formula  space group  case  theory  remark  result
a-In–Ga–Zn–O with cation ratio In:Ga:Zn = 4:1:1  -  Zn atom (bonded to 4 O; 2.19 Å from the defect) at interstitial H (charge -1; as a hydroxyl; nearest metals Zn at 2.2 Å, In at 2.4 Å, In at 2.6 Å, Ga at 2.7 Å and Zn at 3.2 Å)  r²SCAN  not checked against measurements; a learned potential made the glass; the structure isn't a minimum in HSE06; metals trap two of the electrons, and in HSE06 such forms are almost never as stable as charge +1; includes a lasting rearrangement of the glass; without the cell's charged background, about 0.2 eV higher per unit of positive charge; with the core hole its sign may differ  Zn 1s binding energy shift in the initial-state approximation, relative to the Zn mean in the pristine film -0.08 eV; Zn 1s binding energy shift in the initial-state approximation, relative to the same atom without the defect 0.18 eV
m-HfO2  -  defect pair of a N interstitial defect and a Nb dopant on a Hf site, charge +2, C1 symmetry, atom: the defect's N, with 2 O, 1 Nb and 1 Hf as neighbours  r²SCAN  -  largest wavenumber from the one-atom partial Hessian (rest of the lattice frozen) 727 cm⁻¹; Einstein wavenumber along the intermediate principal axis (all other atoms fixed) 592 cm⁻¹; ν̃_E (softest axis, all other atoms fixed) 524 cm⁻¹
the gas-phase reaction BCl(OH)2 → B(OH)2 + Cl  -  -  a collision-limit estimate on CCSD(T)//PBE0-D3(BJ)  not checked against measurements  upper bound on log10(k∞/s⁻¹) at 200 °C -38.5; upper bound on log10(k∞/s⁻¹) at 300 °C -28.8; upper bound on log10(k∞/s⁻¹) at 400 °C -22.0
interstitial hafnium close to the interface of m-HfO2(001) with amorphous SiO2  -  1.1 Å into the amorphous SiO2 from interface 2, bonded to 5 O at charge +4, bonded to 6 O at charge -2  HSE  one site in one model; includes a wider rearrangement of the stack; the defect moves or rebonds away from this site; this method missed its lab check  +2/0 transition energy with respect to the valence-band top of monoclinic HfO2 4.13 eV; (+2/0) trap depth below the conduction band of monoclinic HfO2 (E_C − E_T) 1.56 eV; (+2/0) charge transition level above the VBM of amorphous SiO2 4.74 eV; energy from the +2/0 transition level up to the amorphous SiO2 CBM 2.74 eV; 0/-2 transition energy with respect to the valence-band top of monoclinic HfO2 5.63 eV; (0/-2) trap depth below the conduction band of monoclinic HfO2 (E_C − E_T) 0.05 eV
single Sn atom on free-standing graphene with a C monovacancy whose 3 edge atoms are substituted by N  -  -  r²SCAN+rVV10  not checked against measurements  barrier to cross the sheet from its landing position 5.42 eV
orthorhombic Ca2Rh5B4  #69  r2SCAN structure, axes a < b < c  PBEsol + Boltzmann transport with a constant mean free path  not checked against measurements  orbital contribution to the transverse MR ratio (3-axis avg., B·λ = 100 T·nm) 1.5 %; orbital contribution to the transverse MR ratio (3-axis avg., B·λ = 1000 T·nm) 37 %; longitudinal orbital magnetoresistance Δρ/ρ at Bℓ = 100 T nm, averaged over three axes 0.78 %; longitudinal orbital magnetoresistance Δρ/ρ at Bℓ = 1000 T nm, averaged over three axes 17 %
gas-phase negative ion formation via e⁻ + PF2Br → PFBr + F⁻  -  -  PBE0-D3(BJ)//ωB97X-D3(BJ)  not checked against measurements  reaction threshold energy from thermochemistry at 0 K 1.84 eV
one Au atom on free-standing monolayer 1H-MoS2 with a vacancy of one Mo and all its six S neighbours  -  where it lands, in a periodic sheet of 74 atoms  HSE06+rVV10 on r²SCAN+rVV10 geometries  -  HOMO energy relative to the vacuum level on the atom's side -5.98 eV; E_LUMO − E_vac (atom side) -5.51 eV
complex of MoHBr3 with Al(CH3)2Br formed when MoBr4 and AlH(CH3)2 exchange ligands in the gas phase  -  triplet  PBE0-D3(BJ)//ωB97X-D3(BJ)  not checked against measurements  enthalpy relative to the separated reactants at 298 K -133.3 kJ/mol
van der Waals stack of two oppositely oriented HfSe2 monolayers in the AbC AcB arrangement  -  under a vertical pressure of 1 GPa, sites lettered from the bottom, anions in capitals  DFT-LDA  not checked against measurements  computed E_gap 0.17 eV
CH4 adsorbed on CsCl-type RuSi(110) with Ru/Si termination  -  -  optB88-vdW//rev-vdW-DF2  the same calculation in rev-vdW-DF2 missed its lab check  surface binding energy of the adsorbate, E_b (negative if bound) -0.16 eV
the Σ13 (510)[001] symmetric tilt grain boundary in fcc Au  -  -  r²SCAN  not checked against measurements  ideal work of separation referenced to relaxed pristine surfaces 1.76 J/m2; work of separation of the perfect crystal along the grain boundary planes 2.17 J/m2
amorphous In-Ga-Zn oxide (In:Ga:Zn = 1:3:6)  -  H atom (neighbours Zn at 1.66 Å (which has 3 O), Zn at 1.73 Å (3 O); nearest O at 2.52 and 2.53 Å) at interstitial H (charge 0; as H on metal; nearest metals Zn at 1.7 Å, Zn at 1.7 Å, Zn at 2.8 Å, Zn at 3.0 Å and Zn at 3.1 Å)  r²SCAN  a learned potential made the glass; the structure isn't a minimum in HSE06; this form is never the stable one in HSE06  ¹H Fermi contact hyperfine coupling 431 MHz; weakest principal hyperfine coupling to the hydrogen-1 nucleus 430 MHz; second-strongest principal hyperfine coupling to the hydrogen-1 nucleus 431 MHz; ¹H HFCC (largest-magnitude principal component) 432 MHz
LiNbO3-type LiTaO3  -  In dopant on a Ta site  r²SCAN with HSE06 band edges + a polaron self-interaction correction  such peaks were too low in GaN  vertical emission energy for radiative electron capture by the -1 state 2.55 eV
the reaction Ru(acac)2* → Ru(acac)* + acac* on Ru(10-15)  -  acac: acetylacetonate  optB88-vdW//rev-vdW-DF2  this method puts whole depositions too far uphill  energy change of the surface reaction, each species adsorbed on its own -0.54 eV
the gas-phase reaction SiCl(CH3)3 + Si(NH2)(OSiH3)3 → Si(CH3)3(NHSi(OSiH3)3) + HCl  -  second reactant: a molecular model of an amino group on oxide; surface modeled: silicon oxynitride  ωB97M-V//ωB97X-D3(BJ)  not checked against measurements  relative enthalpy ΔH of the singlet TS in step 2 of 2 at 298 K (separated reactants as zero) 10.6 kJ/mol
oxygen vacancy in TiN(001)/m-HfO2(010)/TiN(001) stack (+7.5 O/nm²)  -  6.7 Å from the electrode's outer plane at interface 2, in the monoclinic HfO2, at a site bonded to 3 Hf, 9.4×10¹³ per cm²  HSE  one site in one model; includes a wider rearrangement of the stack; a lone defect's would differ; not checked against measurements  E_f at the electrode's E_F (O2 molecule reference) 5.64 eV; energy of O uptake by the electrode from this site onto an interior N site, the N relocating towards or into the interface (negative when downhill) 5.07 eV; oxygen scavenging energy of this site, with the O filling an existing N vacancy of the electrode (negative = favorable) 0.90 eV; ΔE for O transfer from this site to the nearest interface (negative = exothermic) 3.38 eV
the gas-phase dissociative electron attachment e⁻ + OsOF2 → OsF2 + O⁻  -  -  PBE0-D3(BJ)//ωB97X-D3(BJ)  not checked against measurements  reaction threshold energy from thermochemistry at 0 K 4.02 eV
orthorhombic RhSi  #62  native Si interstitial  r²SCAN + dilute-defect thermodynamics  not checked against measurements; may not be converged with the cell's size; may depend on the cell's size  low-temperature effective formation energy at exact stoichiometry 2.78 eV
am-InGaZnO4  -  Ga atom (bonded to 4 O; 3.73 Å from the defect) at an O vacancy holding one H (charge -1; as H on metal; the missing O was bonded to 3 In and 1 Ga; nearest metals Ga at 2.0 Å, Ga at 2.2 Å, In at 2.3 Å, In at 2.3 Å and In at 2.9 Å)  r²SCAN  such values missed their lab check; a learned potential made the glass; metals trap two of the electrons, and in HSE06 such forms are almost never as stable as charge +1; includes a lasting rearrangement of the glass  ⁷¹Ga quadrupolar coupling constant C_Q 16.0 MHz; electric field gradient asymmetry parameter 0.77
a-GaZnO (Ga:Zn = 1:5)  -  Zn atom (bonded to 3 O; to 4 O without the defect; 3.90 Å from the defect) at an O vacancy (charge 0; the missing O was bonded to 4 Zn; nearest metals Zn at 1.5 Å, Zn at 1.6 Å, Zn at 2.3 Å, Zn at 2.4 Å and Zn at 3.6 Å)  r²SCAN  not checked against measurements; a learned potential made the glass; with the core hole its sign may differ  Zn 1s binding energy shift in the initial-state approximation, relative to the Zn mean in the pristine film 0.67 eV; Zn 1s binding energy shift in the initial-state approximation, relative to the same atom without the defect 0.47 eV
the reaction AlH(Me-amd)* → AlH* + Me-amd* on Al/Sc-terminated Al3Sc(111)  -  Me-amd: N,N'-dimethylacetamidinate  harmonic transition-state theory on r²SCAN+rVV10//rev-vdW-DF2  the same calculation in rev-vdW-DF2 missed its lab check on barriers; DFT didn't follow the whole path  base-10 logarithm of the forward reaction rate constant in s⁻¹ at 200 °C 4.4; base-10 logarithm of the forward reaction rate constant in s⁻¹ at 300 °C 5.5; base-10 logarithm of the forward reaction rate constant in s⁻¹ at 400 °C 6.4; lg(k_rev/s⁻¹) at 300 °C, site-normalised, unit coverages 8.5
silicon (100) surface in the 2×1 reconstruction with one hydrogen atom bonded to each dimer atom  -  C atom (in C10H14IrO4; bonded to H and 2 C; one of 2 alike) of the adsorbed product of the step Si-H* + Ir(acac)3 → Si-Ir(acac)2* + Hacac, coverage 0.85 per nm²  HSE06 ΔSCF on r²SCAN+rVV10 geometries  its lab check passed, but had no case like this; the product may have lower forms  carbon 1s ionisation energy referred to the adsorbate-free surface's vacuum level after calibration against a single measured line 289.13 eV
Mo(110), with half a layer of O in threefold hollows (2×1)  -  Co atom (bonded to 7 C) of intact adsorbed CoCp(CO)2, coverage 0.89 per nm²  RPBE ΔSCF on r²SCAN+rVV10 geometries  its lab check passed, but had no case like this; its calibration, in a metal, may not carry over; less sure for a transition metal in a compound  Co 2p3/2 BE (vs. E_F, one-point calibration to experiment) 779.23 eV